When SrHfSi2O7 (C2) is calculated with r2SCAN meta-GGA, the stiffness matrix element C$_{44}$ is 92.2 GPa, the stiffness matrix element C$_{55}$ is 98.1 GPa, the stiffness matrix element C$_{66}$ is 55.0 GPa, the stiffness matrix element C$_{15}$ is -13.5 GPa, the stiffness matrix element C$_{25}$ is 47.1 GPa and the stiffness matrix element C$_{35}$ is 22.6 GPa. We ran r2SCAN meta-GGA on La$_{2}$Pt$_{3}$ZnSn$_{4}$ (P-4m2) and found that its cell volume per atom is 22.8 Å^3/atom.